Calculations on a Ni substitutional on Ti in anatase titanium dioxide (charge +1, spin 1/2, about Cs symmetry, nucleus: Ti with 6 O at 1.93 to 1.98 Å, 5.55 Å from the atom with the most spin) with HSE06 hybrid DFT (remark: not checked against measurements; a lower, rearranged state exists) yield a C_Q(⁴⁷Ti) of 8.43 MHz and a quadrupolar asymmetry parameter η_Q of 0.02.
With r2SCAN on HSE06 geometries, we obtain for a defect pair of a C substitutional on Si and a Ti substitutional on Si in beta-silicon nitride (charge -1, spin 1/2, about Cs symmetry, nucleus: Ti with 5 N at 1.93 to 2.42 Å, part of the defect and with the most spin) (remark: not checked against measurements) a C_Q(⁴⁷Ti) of -27.8 MHz.
Calculations on a Co substitutional on Ti in antiferrodistortive strontium titanate (charge -1, spin 2, about C1 symmetry, nucleus: Ti with 6 O at 1.84 to 2.04 Å, 3.87 Å from the atom with the most spin, mean of 3 alike) with HSE06 hybrid DFT (remark: not checked against measurements; the ground state is unsure; some of the distortion may be the host's own) yield a C_Q(⁴⁷Ti) of -10.6 MHz and a quadrupolar asymmetry parameter η_Q of 0.37.
Calculations on a defect pair of a Si substitutional on Hf and a Ti substitutional on Hf in o-hafnium oxide [Pca21] (charge -3, spin 3/2, about C1 symmetry, nucleus: Ti with 7 O at 2.19 to 2.40 Å, part of the defect and with the most spin) with HSE06 hybrid DFT (remark: not checked against measurements; a state with opposed spins is lower; the ground state is unsure; the electron may be partly the host's own) yield a C_Q(⁴⁷Ti) of -25.0 MHz and a quadrupolar asymmetry parameter η_Q of 0.50.
With HSE06 hybrid DFT, we obtain for a defect pair of a P substitutional on Si and a Ti substitutional on Hf in zircon-type hafnium silicate (charge 0, spin 1/2, about C2v symmetry, nucleus: Ti with 8 O at 2.08 to 2.63 Å, part of the defect and with the most spin) (remark: not checked against measurements) a C_Q(⁴⁷Ti) of -44.7 MHz and a quadrupolar asymmetry parameter η_Q of 0.83.